formula	symmetry	system	theory	surface energy [J/m²]
SrCuNiF6(100)	#5	5.4 Å film	DFT (r2SCAN)	0.46
YVO3	Pnma	(001) surface, 5.2 Å film	DFT (r2SCAN)	1.57